Bi2Ga2In (#127)
functional: r²SCAN+rVV10
450 nm reflectance: 84 %
550 nm reflectance: 82 %
633 nm reflectance: 82 %
650 nm reflectance: 81 %

SnNiBa (#14)
functional: r²SCAN
450 nm reflectance: 40 %
550 nm reflectance: 44 %
633 nm reflectance: 46 %
650 nm reflectance: 47 %

Sc2La2Si2O (#139)
functional: r²SCAN
450 nm reflectance: 41 %
550 nm reflectance: 42 %
633 nm reflectance: 46 %
650 nm reflectance: 47 %

In17Sr2 (#166)
functional: r²SCAN
450 nm reflectance: 79 %
550 nm reflectance: 81 %
633 nm reflectance: 81 %
650 nm reflectance: 81 %